DFT results

orthorhombic SrNiPdAl5 (Imm2) | r2SCAN meta-GGA | bulk modulus: 83 GPa
Pd4Au2Zn3 (C2/m) | r2SCAN meta-GGA | mean interband ε2 from 800 to 2500 nm: 24
orthorhombic ZnTe5 (Cmmm) | r2SCAN+rVV10 | plasma frequency: 4.95 eV | rms Fermi velocity: 8.70 ×10⁵ m/s | resistivity times mean free path: 19.2 ×10⁻¹⁶ Ω m² | lowest plasma frequency: 3.01 eV | highest plasma frequency: 7.21 eV | resistivity times mean free path along best axis: 10.6 ×10⁻¹⁶ Ω m²
monoclinic Y3Ga4Al2 (C2/m) | r2SCAN meta-GGA | energy of formation: -0.69 eV/atom
trigonal Ti2Ni4GaAl (P-3m1) | r2SCAN meta-GGA | colour CIELAB (L*): 80 | colour CIELAB (a*): 0.00 | colour CIELAB (b*): 2 | colour CIELAB (C*): 2
monoclinic CaLaFeTaO6 (Pc) | r2SCAN+U | nearest neighbours (Ta–O): 1.98 Å | nearest neighbours (Fe–O): 2.07 Å | nearest neighbours (Ca–O): 2.36 Å | nearest neighbours (La–O): 2.40 Å
tetragonal SrRhPtSi2 (I-4m2) | r2SCAN meta-GGA | shear modulus: 45.6 GPa | Young's modulus: 119 GPa | Poisson ratio: 0.30 | density: 8.19 g/cm³ | hydrostatic bulk modulus: 98.5 GPa | universal anisotropy index: 3.2
monoclinic Fe2(TeO3)Cl2 (P21/m) | r2SCAN+U+rVV10 | largest spin moment within a sphere: 3.41 μB | best other order less best altermagnet: -11 meV per magnetic atom